Calculated properties

formula & symmetry & case & theory & remark & result \\
\hline
Na2RuTaO6 & R-3 & - & r²SCAN & - & volume 12.5 Å^3/atom \\
Ba$_{2}$CuUO$_{6}$ & I4/mmm, No. 139 & - & r²SCAN+U & the magnetic order is undecided & maximum local magnetic moment 0.65 μ_B; μ$_{0M}$ 0.08 T; E(lowest non-FM order) − E(FM) 0.0 meV per magnetic atom \\
Sc$_{3}$Pb & Pm$\bar{3}$m, No. 221 & - & r²SCAN & - & total magnetic moment per atom 0.69 Bohr magnetons per atom \\
RbCoO$_{2}$ & Ama2, No. 40 & transition: Néel & r²SCAN+U fit to orders, Monte Carlo & - & Néel point from a spin-model fit to magnetic orders 707 K \\